Simulation summary

LDA gives rhombohedral platinum nickel germanide (PtNi3Ge4) in #146 a DOS near E_F (about ±0.2 eV) of 0.432 states/eV per atom.

r²SCAN gives tetragonal vanadium tungsten nitride (VWN) in #129 a DOS near E_F (about ±0.2 eV) of 0.400 states/eV per atom.

LDA gives hexagonal thorium silicide (ThSi) in #194 (-3% [0001] uniaxial strain) (remark: doubtful) a DOS near E_F (about ±0.2 eV) of 0.447 states/eV per atom and a ΔE vs. the undeformed cell of 17.67 meV atom⁻¹.

r2SCAN+rVV10 predicts that hexagonal cadmium aluminum tin oxide (CdAl2SnO6) in #187 has a DOS near E_F (about ±0.2 eV) of 0.099 states/eV per atom.